{"formula": "Ni2Al5", "sg": "R-3m", "xc": "EAM (force field)", "softest optical mode frequency at q = 0 (negative if unstable) [1/cm]": 66.57}
{"formula": "YSc2In2N5", "sg": "Immm", "xc": "PET-OMAD-S (machine-learned potential)", "softest optical mode frequency at q = 0 (negative if unstable) [1/cm]": 103.9}
{"formula": "Cs2GeCS", "sg": "P-6m2", "xc": "PET-OMAD-S (machine-learned potential)", "softest optical mode frequency at q = 0 (negative if unstable) [1/cm]": 23.44}
{"formula": "Lu2N5Sc3", "sg": "Immm", "xc": "GGA-PBE", "softest optical mode frequency at q = 0 (negative if unstable) [1/cm]": 106.4}
{"formula": "Ir4Pd", "sg": "C2/m", "xc": "PET-OMat-S (machine-learned potential)", "softest optical mode frequency at q = 0 (negative if unstable) [1/cm]": 110.9}
{"formula": "iron palladium", "sg": "P-6m2", "xc": "MACE-MPA-0 (machine-learned potential)", "softest optical mode frequency at q = 0 (negative if unstable) [1/cm]": 116.5}
{"formula": "CoAgAs4", "sg": "P21/c", "xc": "GGA-PBEsol", "softest optical mode frequency at q = 0 (negative if unstable) [1/cm]": 70.27}
{"formula": "In2SeS", "sg": "R3m", "xc": "PBE+D3(BJ)", "softest optical mode frequency at q = 0 (negative if unstable) [1/cm]": 42.00}